## β-sodium titanium pyrophosphate
r²SCAN+U results
computed least direct gap: 2.02 eV

## RuOF in P42/m, tetragonal
HSE06 results
computed least direct gap: 1.78 eV

## RbPb2PuO6 in R3, rhombohedral
r²SCAN+U results
computed least direct gap: 1.70 eV
computed band gap with spin-orbit coupling: 1.28 eV

## SrAcVO4 in I4mm, tetragonal
r²SCAN+U results
computed least direct gap: 0.80 eV
computed band gap with spin-orbit coupling: 0.80 eV